{"compound": "Ba3CaLa2Te6", "space_group": "C2/m", "method": "r2SCAN+rVV10", "magnitude of the La quadrupole coupling constant [MHz]": 6.03, "highest La NQR frequency [MHz]": 1.29}